Simulation summary

[vdW-DF3-opt2] BiIrS (P213): net magnetic moment = 0.00 μB/atom
[DFT-PBE] Zr2PTe2 (R-3m): net magnetic moment = 0.00 μB/atom